compound	theory	remark	downhill hop rate across the step edge, per path, 25 °C [s⁻¹]	downhill hop rate across the step edge, per path, 100 °C [s⁻¹]	downhill hop rate across the step edge, per path, 250 °C [s⁻¹]	downhill hop rate across the step edge, per path, 400 °C [s⁻¹]
single adatom of Rh at a step of type A (square microfacet) on Ru(0001)	transition-state theory on r2SCAN+rVV10 with PBEsol's prefactor	this method missed its lab check on barriers; the program warned about an electronic state; the slab's magnetism may be an artefact	0.0032	3.2	8500	680000